Computed values

formula & space group & method & result \\
\hline
Ru2Ir2Co & Immm & DFT (PBEsol) & bulk modulus 339 GPa \\
Ag2CdTiTe4 & I-42m & DFT (PBEsol) & bulk modulus 48 GPa \\
rock-salt ScS & Fm-3m & AM05 & N(E) within ~0.2 eV of EF 0.504 states/eV per atom; mean Fermi velocity ⟨vF⟩ 7.582 10⁵ m/s \\
LiZn2GaS4 & I-42m & PBEsol on HSE06 bands with spin–orbit coupling & 300 K electron mobility averaged over x, y and z 291.8 cm² V⁻¹ s⁻¹; electron mobility perpendicular to the c axis at room temperature 296.6 cm² V⁻¹ s⁻¹; μe along c at room temperature 282.2 cm² V⁻¹ s⁻¹; orientation-averaged mobility of holes at room temperature 34.40 cm² V⁻¹ s⁻¹; 300 K ab-plane hole mobility μh 32.95 cm² V⁻¹ s⁻¹; hole mobility μh along [001] at room temperature 37.29 cm² V⁻¹ s⁻¹ \\